## InSc6Zn in P4/mmm, neutral In vacancy defect (v(In)), 32-atom supercell, elemental reference states
GGA-PBEsol results
defect formation energy: 3.78 eV

## CdSeTe5Zn5 in Cm, neutral Cd on the Zn site (Cd(Zn)) (site 3 of 5), 36-atom supercell, elemental reference states
r²SCAN results
remark: doubtful: it includes the strain energy of another functional's geometry
defect formation energy: 0.28 eV

## InGaAlSb3 in Cm, neutral Sb vacancy (next to 1 Al, 1 Ga and 2 In), 36-atom cell, from the pure elements
SCAN+rVV10 results
remark: doubtful: it includes the strain energy of another functional's geometry
defect formation energy: 2.59 eV

## Ge4IrPt3 in Pm, neutral Ge vacancy defect (v(Ge)) (next to 2 Ge, 1 Ir and 5 Pt), 32-atom supercell, elemental reference states
GGA-PBEsol results
defect formation energy: 1.96 eV

## AgIn4Ni in P4/mmm, neutral Ni on the In site (Ni(In)), 24-atom supercell, elemental reference states
r²SCAN results
remark: doubtful
defect formation energy: 1.27 eV

## CuMgPdZr in F-43m, neutral Zr vacancy defect (v(Zr)), 32-atom supercell, elemental reference states
r2SCAN+SOC results
remark: doubtful: it includes the strain energy of another functional's geometry
defect formation energy: 2.75 eV

## Mo5Ta3 in Im-3m, neutral Ta vacancy defect (v(Ta)), 32-atom supercell, Ta-rich conditions
PET-OMat-S (machine-learned potential) results
defect formation energy: 4.48 eV

## FeRuSnZr in F-43m, neutral Fe on the Sn site (Fe(Sn)), 32-atom supercell, elemental reference states
r2SCAN+rVV10 results
remark: doubtful: the cells may be in different spin or electronic states, so their differences needn't come from the stated change
defect formation energy: 0.89 eV

## S2SeZn3 in Pm, neutral Zn vacancy defect (v(Zn)) (site 6 of 6), 24-atom supercell, elemental reference states
LDA results
remark: doubtful: it includes the strain energy of another functional's geometry
defect formation energy: 3.92 eV

## Cu10MgSr in Pmmm, neutral Cu vacancy defect (v(Cu)) (site 3 of 5), 24-atom supercell, elemental reference states
GGA-PBEsol results
defect formation energy: 0.99 eV

## CuCd2GaTe4 in I-42m, neutral Ga-on-Cu antisite, 32-atom cell, from the pure elements
BEEF-vdW results
remark: doubtful: it includes the strain energy of another functional's geometry
defect formation energy: 1.18 eV

## silicon phosphide in P-3m1, neutral P vacancy defect (v(P)), 36-atom supercell, P-rich conditions
rVV10 results
remark: doubtful
defect formation energy: 2.78 eV

## CHf8N5 in Cm, neutral Hf vacancy defect (v(Hf)) (site 6 of 8), 28-atom supercell, elemental reference states
GGA-PBEsol results
defect formation energy: 2.66 eV

## Ca9In4N in P-1, neutral Ca self-interstitial (Ca(i)), 28-atom supercell, elemental reference states
r2SCAN+SOC results
remark: doubtful: it includes the strain energy of another functional's geometry
defect formation energy: 1.02 eV

## B2 MoW, neutral Mo on the W site (Mo(W)), 32-atom supercell, Mo-rich conditions
PET-MAD-S 1.6 (machine-learned potential) results
defect formation energy: -0.03 eV

## P4Ru6Y in P-6m2, neutral P vacancy defect (v(P)) (9-fold site), 33-atom supercell, elemental reference states
r²SCAN results
defect formation energy: 5.57 eV